Computed values

We ran HSE06 on ZrHf2Se4Te2 in P3m1 (remark: doubtful: it includes the strain energy of another functional's geometry) and found that its formation energy per atom is -1.36 eV atom⁻¹.

We ran SevenNet-0 (machine-learned potential) on InNi5 in P-62m and found that its formation energy per atom is -0.04 eV atom⁻¹.